First-principles data

## monoclinic gallium oxide, substitutional Mn on the Ga site, neutral defect on the octahedrally coordinated Ga site, 4 unpaired spins
PBEsol results
interatomic separation r(Mn-O) for the 2 O atoms closest to Mn: 1.92 Å
radial force constant kr between Mn and each of its 2 nearest O neighbours: 7.4 eV/Å²
interatomic distance r(Mn–O) to the 3rd closest O atom: 1.97 Å
Mn–O stretching force constant for the 3rd nearest O atom: 5.6 eV/Å²
Mn–O distance (4th nearest O atom): 2.01 Å
spring constant along the line from manganese to the 4th closest oxygen atom: 3.7 eV/Å²